We ran r2SCAN+rVV10 on tetragonal (P42/nmc) Hf0.5Zr0.5O2 with La on 6.25% of the cation sites, compensating vacancies on 1.56% of the O sites and uncompensated vacancies on 3.12% of the O sites (stress-free, one quasi-random Hf15Zr15La2O61 cell) (remark: this method missed its lab check; the tetragonal cell is distorted, and is tetragonal only on average) and found that its mean strain-clamped static permittivity, electronic plus ionic is 33.9, its ε_min^S (static, smallest principal value) is 23.1, its intermediate principal static dielectric constant at constant strain is 35.9 and its maximum principal value of the clamped static dielectric tensor (constant strain) is 42.8. We ran PBEsol on polar orthorhombic (Pca21) ZrO2 with Al on 6.25% of the cation sites, Y on 6.25% of the cation sites and compensating vacancies on 3.12% of the O sites (stress-free, one quasi-random Zr28Al2Y2O62 cell) (remark: a more distorted form of the stress-free polar phase is lower) and found that its mean strain-clamped static permittivity, electronic plus ionic is 26.3, its static relative permittivity εr along the long axis a at constant strain is 21.1, its ε22(0), electronic plus ionic, at fixed strain is 28.6 and its κ along the polar axis c (static, fixed strain) is 29.3. We ran HSE06 on polar orthorhombic (Pca21) ZrO2 with Al on 6.25% of the cation sites and Ta on 6.25% of the cation sites (zero stress, one Zr28Al2Ta2O64 special quasirandom structure (SQS)) and found that its mean strain-clamped static permittivity, electronic plus ionic is 26.6, its static relative permittivity εr along the long axis a at constant strain is 20.5, its ε22(0), electronic plus ionic, at fixed strain is 28.9 and its κ along the polar axis c (static, fixed strain) is 30.3. When a NaCl-type MgO–BeO superlattice with (110) orientation (1 and 1 cation planes in turn, stress-free, space group P21, pseudocubic axes a ≤ b, single domain at 0 K and fixed strain) is calculated with LDA (remark: not checked against measurements; the rock-salt cell is probably only metastable; r2SCAN+rVV10 misses the rise in permittivity seen in real (Be,Mg)O films), the avg. static dielectric constant κ is 7.69, the static dielectric constant perpendicular to the layers is 7.73, the a-axis static dielectric constant is 7.28, the static dielectric constant along b is 8.21 and the static dielectric tensor component εcc is 7.60. When tetragonal (P42/nmc) ZrO2 with Y on 6.25% of the cation sites, Ga on 6.25% of the cation sites and compensating vacancies on 3.12% of the O sites (stress-free, one quasi-random Zr28Y2Ga2O62 cell) is calculated with LDA (remark: the same calculation in r2SCAN+rVV10 missed its lab check), the mean strain-clamped static permittivity, electronic plus ionic is 30.2, the ε_min^S (static, smallest principal value) is 26.5, the intermediate principal static dielectric constant at constant strain is 28.4 and the maximum principal value of the clamped static dielectric tensor (constant strain) is 35.5. We ran PBEsol on P42/nmc Hf0.5Zr0.5O2 containing 6.25 cation% Al, 3.12 cation% Ge and compensating vacancies on 1.56% of O sites (zero stress, one Zr15Hf14Al2GeO63 special quasirandom structure (SQS)) (remark: the same calculation in r2SCAN+rVV10 missed its lab check; the tetragonal cell is distorted, and is tetragonal only on average) and found that its mean strain-clamped static permittivity, electronic plus ionic is 29.7, its ε_min^S (static, smallest principal value) is 20.8, its intermediate principal static dielectric constant at constant strain is 32.8 and its maximum principal value of the clamped static dielectric tensor (constant strain) is 35.4. We ran HSE06 on polar orthorhombic (Pca21) HfO2 with Al on 6.25% of the cation sites and compensating vacancies on 1.56% of the O sites, with the dopants filling adjacent cation planes in turn, normal to the polar phase's b axis (stress-free, Hf30Al2O63 cell) and found that its mean strain-clamped static permittivity, electronic plus ionic is 21.8, its static relative permittivity εr along the long axis a at constant strain is 17.8, its ε22(0), electronic plus ionic, at fixed strain is 23.3 and its κ along the polar axis c (static, fixed strain) is 24.4. We ran LDA on CaZrO3 with the perovskite structure ((001)-oriented film under -3% biaxial strain, space group P21/m, pseudocubic axes with a ≤ b, single domain, 0 K, constant strain) (remark: not checked against measurements) and found that its avg. static dielectric constant κ is 37.0, its out-of-plane static κ is 40.3, its a-axis static dielectric constant is 20.1, its static dielectric constant along b is 50.5 and its static dielectric tensor component εcc is 40.3. We ran r2SCAN+rVV10 on monoclinic (P21/c) ZrO2 with Ce on 3.12% of the cation sites (stress-free, one quasi-random Zr31CeO64 cell) and found that its mean strain-clamped static permittivity, electronic plus ionic is 20.2, its ε_min^S (static, smallest principal value) is 16.6, its intermediate principal static dielectric constant at constant strain is 21.2 and its maximum principal value of the clamped static dielectric tensor (constant strain) is 22.9. We ran LDA on vacancy-compensated P21/c HfO2 with 6.25 cation% Y and 1.56% of the O sites empty (dopants filling adjacent cation layers in sequence, layer normal along c of the polar phase) (fully relaxed Hf30Y2O63 supercell) and found that its mean strain-clamped static permittivity, electronic plus ionic is 17.2, its ε_min^S (static, smallest principal value) is 14.4, its intermediate principal static dielectric constant at constant strain is 17.6 and its maximum principal value of the clamped static dielectric tensor (constant strain) is 19.5. When barium-doped tetragonal HfO2 (space group P42/nmc) with Ba on 9.38% of its cation sites and compensating vacancies on 4.69% of its O sites (zero stress, one Hf29Ba3O61 special quasirandom structure (SQS)) is calculated with PBEsol (remark: the same calculation in r2SCAN+rVV10 missed its lab check; the tetragonal cell is distorted, and is tetragonal only on average), the mean strain-clamped static permittivity, electronic plus ionic is 31.8, the ε_min^S (static, smallest principal value) is 25.2, the intermediate principal static dielectric constant at constant strain is 30.5 and the maximum principal value of the clamped static dielectric tensor (constant strain) is 39.5. We ran r2SCAN on Ge-doped monoclinic (P21/c) ZrO2 with 6.25% of the cation sites substituted, the dopants filling adjacent cation planes in turn, normal to the polar phase's c axis (fully relaxed Zr30Ge2O64 supercell) and found that its mean strain-clamped static permittivity, electronic plus ionic is 20.2, its ε_min^S (static, smallest principal value) is 17.0, its intermediate principal static dielectric constant at constant strain is 20.6 and its maximum principal value of the clamped static dielectric tensor (constant strain) is 22.9.